Computed values

LAK on r²SCAN geometries gives a Zn atom (neighbours O at 1.98, 2.00, 2.01 and 2.09 Å; H at 1.81 Å; nearest metal Zn at 2.78 Å; 1.81 Å from the defect) at interstitial H (charge 0; as H on metal; nearest metals Zn at 1.8 Å, Zn at 1.9 Å, In at 2.5 Å, Ga at 2.8 Å and Zn at 3.4 Å) in amorphous InGaZnO4 (cooled at 3 K/ps) (remark: a learned potential made the glass; the structure isn't a minimum in HSE06; this form is never the stable one in HSE06) a N$_{s}$↑ − N$_{s}$↓ in the atom's PAW sphere of -0.009 electrons, a l = 1 projected spin population in the atom's PAW augmentation sphere of -0.003 electrons and a d spin density integrated over the atom's PAW sphere of 0.078 electrons.